Calculated properties

WC predicts that a neutral silicon-on-selenium antisite defect in hafnium silicon selenide (HfSiSe) in P4/nmm, No. 129 (under -1% of biaxial strain in the (001) plane, 24-atom cell) has a calculated HOMO-LUMO gap of 0.000 eV.

PBE gives a substitutional antimony impurity at the lead site (site 2 of 2) in SnPb3Te4 in P4/mmm, No. 123 (1 in 12) a calculated HOMO-LUMO gap of 0.000 eV.